Simulation summary

| Formula | Symmetry | System | Functional | Result |
|---|---|---|---|---|
| BaSrIrO4 | I4mm | - | PBEsol | density of states within about 0.2 eV of the Fermi level 0.535 states/eV per atom |
| FeCo3PtNi3 | P-4m2 | - | PBEsol | density of states within about 0.2 eV of the Fermi level 1.025 states/eV per atom; spin polarisation near the Fermi level -61.99 %; largest spin moment on one atom 2.666 μB |
| Ca2BiTaO6 | P4/mmm | - | PBE | density of states within about 0.2 eV of the Fermi level 0.100 states/eV per atom |
| TaWTe4 | P-6m2 | sheared by +1.5% between the [1-100] and [0001] axes | LDA | density of states within about 0.2 eV of the Fermi level 0.532 states/eV per atom |